Computed values

Within r²SCAN+rVV10, Nb3VTe8 (R-3m, #166) is found to have a nearest neighbours (V–Te) of 2.75 Å and a nearest neighbours (Nb–Te) of 2.79 Å.

Y2RuAg (Fm-3m) was studied in r2SCAN, where its nearest neighbours (Y–Ag) equals 3.03 Å and its nearest neighbours (Y–Ru) equals 3.03 Å.

Within r²SCAN+rVV10, C7H3N2NaO6 (P3121, #152) is found to have a nearest neighbours (C–H) of 1.08 Å, a nearest neighbours (O–N) of 1.22 Å, a nearest neighbours (C–O) of 1.26 Å, a nearest neighbours (C–C) of 1.38 Å and a nearest neighbours (Na–O) of 2.29 Å.

Within r2SCAN, TiMo3B4 (Amm2, #38) is found to have a nearest neighbours (B–B) of 1.82 Å, a nearest neighbours (Mo–B) of 2.32 Å and a nearest neighbours (Ti–B) of 2.32 Å.

Within r2SCAN, ZrFe5 (P6/mmm, #191) is found to have a nearest neighbours (Fe–Fe) of 2.44 Å and a nearest neighbours (Zr–Fe) of 2.84 Å.

Within r²SCAN+rVV10, NaAg2SeCl8 (P2/m, #10) is found to have a nearest neighbours (Se–Cl) of 2.40 Å, a nearest neighbours (Ag–Cl) of 2.50 Å and a nearest neighbours (Na–Cl) of 2.66 Å.

Within r2SCAN, CaAu2InAl (P4/nmm) is found to have a nearest neighbours (Au–Al) of 2.46 Å, a nearest neighbours (Au–In) of 2.83 Å and a nearest neighbours (Ca–Au) of 3.35 Å.

Within r²SCAN+rVV10, CaCl2·2H2O (Pbcn, #60) is found to have a nearest neighbours (O–H) of 0.97 Å, a nearest neighbours (H–Cl) of 2.21 Å and a nearest neighbours (Ca–O) of 2.30 Å.